Simulation summary

| Formula | Symmetry | Case | Functional | Remark | Result |
|---|---|---|---|---|---|
| Zn₂GeS₄ | I4̄2m, No. 121 | mobile electrons | HSE06 + SOC | - | Seebeck coefficient at 900 K (doping 1e+18 per cm³) -645 μV/K; Seebeck coefficient at 900 K (doping 1e+19 per cm³) -450 μV/K; Seebeck coefficient at 900 K (doping 1e+20 per cm³) -274 μV/K; Seebeck coefficient at 900 K (doping 1e+21 per cm³) -136 μV/K |
| Ba₂SrHf₂O₇ | I4/mmm, No. 139 | - | hybrid DFT (HSE06) | - | electronic permittivity 3.87; refractive index 1.97; birefringence 0.009; reflectance below the gap 0.106; electronic polarisability 21.8 Å³ per formula unit |
| NaErO₂ | C2/c, No. 15 | - | DFT (r2SCAN) | without LO-TO splitting | highest zone-center phonon frequency 568 cm-1 |
| α-BiB₃O₆ | - | - | DFT (r2SCAN) | - | vibrational free energy (50 K) 112 meV/atom; vibrational free energy (100 K) 111 meV/atom; vibrational free energy (200 K) 103 meV/atom; vibrational free energy (298 K) 90 meV/atom; vibrational free energy (600 K) 24 meV/atom; vibrational free energy (1000 K) -112 meV/atom |
| Ca₆ZrSe₈ | Fm3̄m, No. 225 | - | r2SCAN+rVV10 | - | nearest neighbours (Zr–Se) 2.73 Å; nearest neighbours (Ca–Se) 2.93 Å |
| Ag₃NbS₄ | P4̄3m, No. 215 | at 300 K | r2SCAN+rVV10 | - | cubic forces at classical thermal displacements percent of harmonic 19; four phonon percent of heat carrying phonons scattering 38; tunnelling percent of conductivity 5 |
| Ca3SnTe4 | P4/mmm | - | r2SCAN+rVV10 and r2SCAN | - | strongest infrared line 12 cm-1; strongest infrared line's intensity 1450 km/mol; total infrared intensity 3363 km/mol; highest polar longitudinal frequency 210 cm-1 |
| Bi₆MnSe₁₀ | R3̄m, No. 166 | - | r2SCAN+rVV10 | without LO-TO splitting | highest zone-center phonon frequency 187 cm-1 |
| beta-AgAlO₂ | - | p-type carriers | HSE06 + SOC | - | highest power factor over relaxation time (300 K) 11 ×10¹⁰ W/(m K² s); highest power factor over relaxation time (600 K) 20 ×10¹⁰ W/(m K² s); highest power factor over relaxation time (900 K) 21 ×10¹⁰ W/(m K² s) |
| CsP₄N₇ | Pnma, No. 62 | - | DFT (r2SCAN) | - | mean phonon frequency (Cs) 93 cm-1; mean phonon frequency (P) 578 cm-1; mean phonon frequency (N) 657 cm-1 |
| Ag₃NbTe₂Se₂ | Cmm2, No. 35 | - | r2SCAN+rVV10 and r2SCAN | - | electron Frohlich coupling 0.296; electron polaron binding 5.5 meV; electron polaron mass 1.1 m_e; hole Frohlich coupling 0.202; hole polaron binding 3.7 meV; hole polaron mass 0.50 m_e |
| CoSi₃P₃ | P2₁, No. 4 | - | r2SCAN + SOC | The undoped crystal's own electrons and holes change the coefficient by 10 μV/K or more up to 10¹⁸ per cm³ at 900 K, and the second set's often at heavier doping and lower temperature too. Those values hang on the gap, and on giving electrons and holes the same relaxation time. r2SCAN usually makes a gap too narrow. HSE06 gives these bands a gap of 1.87 eV | undoped Seebeck coefficient (900 K) -431 μV/K |
| BaScS₂F | P4/mmm, No. 123 | p-type carriers | r2SCAN + SOC | - | Seebeck coefficient at 900 K (doping 1e+18 per cm³) 640 μV/K; Seebeck coefficient at 900 K (doping 1e+19 per cm³) 443 μV/K; Seebeck coefficient at 900 K (doping 1e+20 per cm³) 257 μV/K; Seebeck coefficient at 900 K (doping 1e+21 per cm³) 132 μV/K |
| C₃H₅NO₂SZn | P2₁2₁2₁, No. 19 | - | DFT (r2SCAN) | - | powder d 0.41 pm/V; largest d with pump and harmonic polarised alike 0.56 pm/V; Miller ratio 0.039 pm/V |
| defect chalcopyrite CdGa₂Se₄ | I4̄, No. 82 | - | r2SCAN+rVV10 | - | isochoric specific heat at 298 K 0.291 J/(g K) |
| Ba₂OSe | P4/nmm, No. 129 | mobile electrons | HSE06 + SOC | - | Seebeck coefficient at 300 K (doping 1e+18 per cm³) -405 μV/K; Seebeck coefficient at 300 K (doping 1e+19 per cm³) -214 μV/K; Seebeck coefficient at 300 K (doping 1e+20 per cm³) -70 μV/K |